Computed values

Task: estimate the r²SCAN result for O$_8$TiZr$_3$ (I$\bar{4}$2m, No. 121).
Answer: static relative permittivity 38.4

Task: estimate the HSE06 result for Bi$_3$O$_7$Ta (C222$_1$, No. 20).
Answer: net spin moment 0.00 μ_B/atom